AuCu3-type ScIn3(110) surface (Pm-3m), terminated by a half-occupied layer of In, with ScIn beneath; r²SCAN; work function φ: 4.0 eV
hexagonal YRh3B2(10-10) surface (P6/mmm), B-terminated, with 2 Rh beneath; r²SCAN; work function φ: 5.3 eV
alpha-zirconium diantimonide(110) surface, Sb-terminated, with 2 Sb beneath; r²SCAN; work function φ: 4.8 eV
tetragonal La2IrPdAs2O2(100) surface (P-4m2), LaIrAsO-terminated, with LaPdAsO beneath; r²SCAN; work function φ: 3.6 eV
cubic Ti8ON7(100) surface (Fm-3m), Ti4ON3-terminated, with Ti beneath; r²SCAN; work function φ: 2.5 eV
hexagonal Hf2GaC(10-11) surface (P6_3/mmc), Hf-terminated, with C beneath; r²SCAN; work function φ: 3.5 eV
Sc4Ru3Al (R-3m), (01-12) surface, ending in half a plane of RuAl over 2 Sc; r²SCAN; work function φ: 3.6 eV
HfTiN (Cmmm), (110) surface, ending in half a plane of Ti over Hf; r²SCAN; work function φ: 4.0 eV
tetragonal SmPt2Si2(101) surface (P4/nmm), PtSi-terminated, with PtSi and PtSi beneath; r²SCAN; work function φ: 5.0 eV
cubic TbNi4Au(111) surface (F-43m), terminated by 3 Ni, with Tb beneath; r²SCAN; work function φ: 4.8 eV
monoclinic ScZr5N4(20-1) surface (C2/m), Zr-terminated, with Zr and 2 N beneath; r²SCAN; work function φ: 3.4 eV
rhombohedral Ti2CN(10-11) surface (R-3m), terminated by a half-occupied layer of Ti, with C beneath; r²SCAN; work function φ: 2.7 eV
tetragonal Mg2CoIr5B2(001) surface (P4/mbm), terminated by 5 Ir, with Mg2CoB2 beneath; r²SCAN; work function φ: 4.8 eV
orthorhombic NiSbTe(010) surface (Pmn2_1), Ni-terminated, with Te beneath; r²SCAN; work function φ: 4.6 eV
tetragonal CaNi5Ge3(100) surface (P4/mbm), Ge-terminated, with Ca2Ni4 beneath; r²SCAN; work function φ: 3.8 eV
tetragonal Y5MgZn4(001) surface (P4/mmm), Mg-terminated, with Y beneath; r²SCAN; work function φ: 3.3 eV
tetragonal CeCu2Ge2(103) surface (I4/mmm), Cu-terminated, with Ge beneath; r²SCAN; work function φ: 3.9 eV
cubic UCr2Al20(111) surface (Fd-3m), terminated by 3 Al, with 3 Al and 6 Al beneath; r²SCAN; work function φ: 4.4 eV
hexagonal TmCuGe(10-12) surface (P6_3/mmc), CuGe-terminated, with 2 Tm beneath; r²SCAN; work function φ: 3.5 eV
tetragonal Fe2Pd3Au(001) surface (P4/mmm), Au-terminated, with Pd beneath; r²SCAN; work function φ: 5.2 eV
half-Heusler MgNiSb(111) surface (F-43m), Sb-terminated, with Ni beneath; r²SCAN; work function φ: 4.8 eV
orthorhombic Co3Ga2Ge2(101) surface (Immm), Ge-terminated, with Co beneath; r²SCAN; work function φ: 4.8 eV
hexagonal Pd3B(10-11) surface (P6_322), terminated by a half-occupied layer of Pd, with Pd and Pd beneath; r²SCAN; work function φ: 4.6 eV
HfPdGa (P-62c), (11-22) surface, ending in Pd over Ga; r²SCAN; work function φ: 4.4 eV